DFT results

We ran harmonic transition-state theory on optB88-vdW//rev-vdW-DF2 on the reaction CN* → C* + N* on Si-terminated C54-TiSi2(111) (remark: the same calculation in rev-vdW-DF2 missed its lab check on barriers; the surface itself rearranges) and found that its log₁₀ of the forward rate constant kf (s⁻¹) at 200 °C is 3.2, its log₁₀ of the forward rate constant kf (s⁻¹) at 300 °C is 5.0, its log₁₀ of the forward rate constant kf (s⁻¹) at 400 °C is 6.2 and its log10 of the reverse rate constant in s⁻¹ at 300 °C, per site at unit coverages is -6.6. We ran RPBE-D3//r²SCAN+rVV10 on MoOCl4 on clean anatase TiO2(101) (adsorbed without dissociation, 0.86/nm²) (remark: not checked against measurements; partly dissociated, with a bond stretched by over 18%; at best metastable, as a reacted form is lower in r2SCAN+rVV10) and found that its adsorption energy (negative if bound) is -1.45 eV. We ran HSE on a nearest-neighbor H_i–F_O pair in quartz (SiO2) (space group P3_221) (charge -1, spin 1/2, about C1 symmetry, nucleus: O with 2 Si at 1.60 to 1.66 Å, 1.66 Å from the atom with the most spin) (remark: this charge is never the stable one) and found that its p-orbital spin population in the atom's PAW sphere is 0.060 electrons. We ran LAK on r²SCAN geometries on an O atom (bonded to 1 Ga and 2 Zn; 2.93 Å from the defect) at an O vacancy (charge 0; the missing O was bonded to 2 Ga and 1 Zn; nearest metals In at 2.1 Å, Zn at 2.1 Å, Ga at 2.2 Å, Ga at 2.9 Å and In at 3.2 Å) in amorphous InGaZnO4 (a-InGaZnO4) (remark: such values missed their lab check; a learned potential made the glass) and found that its C_Q(¹⁷O) is 4.96 MHz. We ran RPBE//rev-vdW-DF2 on the dissociation step MoO2(HBr)(NH2)Br(ad) → MoO2(NH2)Br(ad) + HBr(ad) on β-Mo2N(001) with mixed Mo/N termination (remark: this method puts whole depositions too far uphill) and found that its ΔE_rxn (species adsorbed separately) is -0.07 eV. When the reaction Ge-H* + SiH3Me → Ge-SiH2Me* + H2 (SiH3Me = methylsilane) on Ge(100)-(2×1), with one H on each dimer atom (1.28 nm² cell, gas at 10 Pa) is calculated with transition-state theory on optB88-vdW//r²SCAN+rVV10 (remark: r2SCAN+rVV10 missed its lab check on sticking probabilities; other bonds change too), the log10(net TOF / s⁻¹) at 150 °C, without competing reactions is -13.6, the log10(net TOF / s⁻¹) at 250 °C, without competing reactions is -10.8, the log10(net TOF / s⁻¹) at 350 °C, without competing reactions is -8.9 and the log10(net TOF / s⁻¹) at 450 °C, without competing reactions is -7.5. We ran r²SCAN-D4//PBE0-D3(BJ) on the gas-phase reaction GaCl(OiPr)2 → Ga(OiPr)2 + Cl (remark: not checked against measurements) and found that its enthalpy of bond dissociation at 298 K is 412.8 kJ/mol. When an O atom (neighbours Ga at 1.83 Å (which has 4 O), Zn at 1.97 Å (4 O), In at 2.16 Å (4 O); 4.45 Å from the defect) at an O vacancy holding one H (charge 0; as H on metal; the missing O was bonded to 1 In, 1 Ga and 2 Zn; nearest metals Ga at 1.6 Å, Zn at 1.9 Å, In at 2.6 Å, Zn at 2.6 Å and Zn at 3.6 Å) in amorphous In-Ga-Zn-O (In:Ga:Zn = 1:3:2) is calculated with LAK on r²SCAN geometries (remark: a learned potential made the glass; it may ionize in a larger cell; this form is never the stable one in HSE06), the Ns↑ − Ns↓ in the atom's PAW sphere is 0.009 electrons and the p-orbital spin population in the atom's PAW sphere is 0.060 electrons. When the gas-phase dissociative electron attachment e⁻ + SnF4(py) → SnF3(py) + F⁻ (py: pyridine) is calculated with ωB97M-V//ωB97X-D3(BJ) (remark: not checked against measurements), the thermodynamic threshold (T = 0 K) is 1.45 eV. We ran ωB97M-V//ωB97X-D3(BJ) on the gas-phase dissociative ionization e⁻ + Te(iPr)F → Te(iPr)⁺ + F + 2 e⁻ (remark: not checked against measurements) and found that its thermodynamic threshold (T = 0 K) is 11.68 eV. When the etch reaction LiF(s) + CH3OH(g) → Li(OCH3)(g) + HF(g) of LiF(s) (space group Fm-3m) is calculated with rev-vdW-DF2//r²SCAN+rVV10 (remark: only r2SCAN+rVV10 has a lab check's verdict), the overall ΔE per removed atom is 3.43 eV. When bis(ethylcyclopentadienyl)ruthenium adsorbed on Cu2O(100) with a bridging OH density of 5.6 nm⁻², as a model of the native oxide on Cu (A = 1.43 nm² per cell) is calculated with transition-state theory on r²SCAN+rVV10 (remark: not checked against measurements), the Arrhenius activation energy for molecular desorption (250 °C) is 1.01 eV, the log10 of the prefactor of molecular desorption in s⁻¹ at 250 °C is 17.7, the log10(k_des/s⁻¹) for molecular desorption at 150 °C is 5.6, the log10(k_des/s⁻¹) for molecular desorption at 250 °C is 8.0, the log10(k_des/s⁻¹) for molecular desorption at 350 °C is 9.5 and the log10(k_des/s⁻¹) for molecular desorption at 450 °C is 10.6. When a C atom (in C4H10Ga; bonded to 2 H, C and Ga; one of 2 alike) of reacted GaEt3 (split into C4H10FGa (with F from the slab, with no bond to the surface) and C2H5 (on Si)) on Si(100)-(2×1), with one F on each dimer atom (coverage 0.85 per nm²) is calculated with PBEsol ΔSCF on r²SCAN+rVV10 geometries (remark: its lab check passed, but had no case like this; other products may be lower), the C 1s core ionization energy (relative to the vacuum level of the surface with no adsorbate, calibrated using one experimental peak) is 289.78 eV. We ran ωB97M-V//PBE0-D3(BJ) on the gas-phase reaction GaMe2Cl + HF → GaMeFCl + CH4 and found that its molar enthalpy of reaction, Δ_rH_m, at 298 K is -94.0 kJ/mol, its Gibbs free energy change of the reaction at 298 K and 1 bar is -95 kJ/mol, its Gibbs free energy change of the reaction at 500 K and 1 bar is -95 kJ/mol and its Gibbs free energy change of the reaction at 700 K and 1 bar is -96 kJ/mol. We ran DD-r²SCAN on the Va_O defect in wurtzite ZnO (most stable geometry for each charge state) (remark: not checked against measurements) and found that its (2+/0) CTL above the VBM is 2.06 eV, its d(ET − EV)/dp, +2/0 level is -70 meV/GPa and its pressure coefficient of the energy separation from the (+2/0) level up to the CBM is 85 meV/GPa. When Al3Sc(111) slab with Al/Sc termination and an OH adsorbate layer (in-plane cell area 1.16 nm²) is calculated with r²SCAN+rVV10//rev-vdW-DF2 (remark: not checked against measurements), the mean formation energy per adsorbate at 0.9 per nm², against H2O(g) and H2(g) is -1.62 eV, the mean formation energy per adsorbate at 3.4 per nm², against H2O(g) and H2(g) is -1.57 eV, the mean formation energy per adsorbate at 6.9 per nm², against H2O(g) and H2(g) is -1.54 eV, the mean formation energy per adsorbate at 10.3 per nm², against H2O(g) and H2(g) is -1.51 eV and the mean formation energy per adsorbate at 13.8 per nm², against H2O(g) and H2(g) is -1.46 eV.